First-principles data

When C17H20F2N4O3S in P1 is calculated with r2SCAN+rVV10, the bandgap pressure coefficient αP is -71.4 meV/GPa, the calculated band-gap deformation potential dE_g/d ln V is 0.93 eV, the calculated V(∂Eg^dir/∂V) is 0.58 eV and the modulus of hydrostatic compression is 13.1 GPa. When orthorhombic PdSr2O3 in Immm is calculated with r²SCAN, the bandgap pressure coefficient αP is 5.3 meV/GPa, the calculated band-gap deformation potential dE_g/d ln V is -0.55 eV, the calculated V(∂Eg^dir/∂V) is -1.61 eV and the modulus of hydrostatic compression is 105 GPa. We ran r²SCAN on CuAuGa2Se4 in I-4 and found that its bandgap pressure coefficient αP is 60.8 meV/GPa, its calculated band-gap deformation potential dE_g/d ln V is -4.10 eV, its calculated V(∂Eg^dir/∂V) is -4.10 eV and its modulus of hydrostatic compression is 67.5 GPa. We ran r²SCAN on orthorhombic Zr2O3 in Pnma and found that its bandgap pressure coefficient αP is -1.4 meV/GPa, its calculated band-gap deformation potential dE_g/d ln V is 0.32 eV, its calculated V(∂Eg^dir/∂V) is -0.16 eV and its modulus of hydrostatic compression is 224 GPa. We ran r2SCAN+rVV10 on rhombohedral CdK4Cl6 in R-3c and found that its bandgap pressure coefficient αP is 84.3 meV/GPa, its calculated band-gap deformation potential dE_g/d ln V is -1.81 eV, its calculated V(∂Eg^dir/∂V) is -1.96 eV and its modulus of hydrostatic compression is 21.5 GPa. When LaAg5Te4 in Immm is calculated with r2SCAN+rVV10, the bandgap pressure coefficient αP is -14.6 meV/GPa, the calculated band-gap deformation potential dE_g/d ln V is 0.63 eV, the calculated V(∂Eg^dir/∂V) is 0.63 eV and the modulus of hydrostatic compression is 42.9 GPa. We ran r2SCAN+U on double perovskite NbCoSr2O6 in Fm-3m and found that its bandgap pressure coefficient αP is 17.4 meV/GPa, its calculated band-gap deformation potential dE_g/d ln V is -3.26 eV, its calculated V(∂Eg^dir/∂V) is -3.31 eV and its modulus of hydrostatic compression is 188 GPa. We ran r²SCAN on triclinic Nd6Si4S17 in P-1 (remark: 4f levels left out) and found that its bandgap pressure coefficient αP is -8.7 meV/GPa, its calculated band-gap deformation potential dE_g/d ln V is 0.45 eV, its calculated V(∂Eg^dir/∂V) is 0.20 eV and its modulus of hydrostatic compression is 51.4 GPa. When double perovskite InSr2SbO6 is calculated with r²SCAN, the bandgap pressure coefficient αP is 65.7 meV/GPa, the calculated band-gap deformation potential dE_g/d ln V is -10.1 eV, the calculated V(∂Eg^dir/∂V) is -10.1 eV and the modulus of hydrostatic compression is 153 GPa. We ran r2SCAN+U on gillardite (Cu3NiO6H6Cl2) and found that its bandgap pressure coefficient αP is 8.8 meV/GPa, its calculated band-gap deformation potential dE_g/d ln V is -0.67 eV, its calculated V(∂Eg^dir/∂V) is -0.67 eV, its fractional change in magnetic moment per fractional change in volume is 0.00 and its modulus of hydrostatic compression is 76.3 GPa. When triclinic Ge7Si9 in P1 is calculated with r²SCAN, the bandgap pressure coefficient αP is -16.3 meV/GPa, the calculated band-gap deformation potential dE_g/d ln V is 1.40 eV, the calculated V(∂Eg^dir/∂V) is 1.53 eV and the modulus of hydrostatic compression is 86.1 GPa. When SrIrO4 in Cmc21 is calculated with r²SCAN, the bandgap pressure coefficient αP is -5.9 meV/GPa, the calculated band-gap deformation potential dE_g/d ln V is 0.59 eV, the calculated V(∂Eg^dir/∂V) is 1.27 eV, the fractional change in magnetic moment per fractional change in volume is 0.05 and the modulus of hydrostatic compression is 101 GPa.